derived from AMSET without the carriers' screening of phonons (r2SCAN's bands fitted to HSE06's, with spin-orbit coupling), and from the phonons' Boltzmann equation (r2SCAN) run on rhombohedral ScNbPd2Sn2 [R3m] finished: peak p-type ZT at 600 K with the lattice thermal conductivity scaled from 300 K = 0.396
derived from AMSET without the carriers' screening of phonons (r2SCAN's bands fitted to HSE06's, with spin-orbit coupling), and from the phonons' Boltzmann equation (r2SCAN+rVV10) run on inverse spinel Zn2SnO4 [Imma] finished: peak p-type ZT at 600 K with the lattice thermal conductivity scaled from 300 K = 0.031
derived from AMSET without the carriers' screening of phonons (r2SCAN's bands fitted to HSE06's, with spin-orbit coupling), and from the phonons' Boltzmann equation (r2SCAN+rVV10) run on orthorhombic CaCd2S3 [Imm2] finished: peak p-type ZT at 600 K with the lattice thermal conductivity scaled from 300 K = 0.185
derived from AMSET without the carriers' screening of phonons (r2SCAN's bands fitted to HSE06's, with spin-orbit coupling), and from the phonons' Boltzmann equation (r2SCAN) run on tetragonal RhTaO4 [I41md] finished: peak p-type ZT at 600 K with the lattice thermal conductivity scaled from 300 K = 0.0306